First-principles data

Compound	Space group	Theory	Result
rhombohedral YTa2Fe9	R-3m	r²SCAN	C11 302 GPa; C12 97.8 GPa; C13 93.9 GPa; C33 307 GPa; C44 85.5 GPa; C14 11.9 GPa
monoclinic LaNi2In2	C2/m	r²SCAN	C11 120 GPa; C12 62.3 GPa; C13 65.5 GPa; C22 113 GPa; C23 69.5 GPa; C33 134 GPa
monoclinic Sc2SnSe4	C2/m	r2SCAN+rVV10	C46 -2.1 GPa
triclinic C12H9ClMnN8	P-1	r2SCAN+rVV10	C11 25.6 GPa; C12 8.2 GPa; C13 12.6 GPa; C22 26.7 GPa; C23 12.3 GPa; C33 21.8 GPa